Simulation summary

Within DFT (PBEsol), the point defect O_i (q = 0) in CCr2LaSi2 (P4/mmm, tetragonal) (24-atom cell) is found to have a density of states N(E) averaged over approximately E_F ± 0.4 eV of 0.675 states/eV per atom, a spin polarization near E_F of 7.48 %, a total spin magnetic moment of the cell of 3.044 μ_B and a largest local spin magnetic moment μ_spin of 0.503 μ_B.